At the HSE06 on r2SCAN+rVV10 geometries level, polar orthorhombic (Pca21) HfO2 with Mg on 3.12% of the cation sites and compensating vacancies on 1.56% of the O sites ((001) film at -3% biaxial strain, one quasi-random Hf31MgO63 cell, lowest unconstrained path found for polarization reversal in 32 formula units) (remark: not checked against measurements; the path passes a structure below both polar states) shows an energy barrier for polarization reversal of 29.1 meV per formula unit.
At the HSE06 on r2SCAN+rVV10 geometries level, Hf0.5Zr0.5O2 (polar orthorhombic Pca2₁) doped with Y on 6.25% of the cation sublattice and charge-balanced by vacancies on 1.56% of O sites ((111) film, -1% biaxial strain, one Hf15Zr15Y2O63 SQS, lowest-barrier unconstrained switching path found, 32 f.u.) (remark: not checked against measurements; its saddle is one of uniform reversal) shows an energy barrier for polarization reversal of 39.8 meV per formula unit.
According to r²SCAN, wurtzite AlN with an Y cation site fraction of 8.33% and every dopant column along c fully occupied (Al44Y4N48 cell at zero stress, most favorable ferroelectric switching path found without constraints in 48 formula units) (remark: not checked against measurements) has an energy barrier for polarization reversal of 78.5 meV per formula unit.
At the HSE06 on r2SCAN+rVV10 geometries level, HfO2 (polar orthorhombic Pca2₁) doped with Bi on 12.5% of the cation sublattice and charge-balanced by vacancies on 3.12% of O sites (no applied stress, one quasirandom Hf28Bi4O62 supercell, lowest-energy route found for polarity inversion of 32 f.u., path unconstrained) (remark: not checked against measurements) shows an energy barrier for polarization reversal of 28.9 meV per formula unit.